Computed values

## F at the (11-24)[1-100] symmetric tilt grain boundary in hcp Ru, one solute atom per 0.65 nm²
RPBE results
remark: the same calculation in r2SCAN missed its lab check
segregation energy from a substitutional site in bulk Ru (negative if bound) (most stable site): -1.76 eV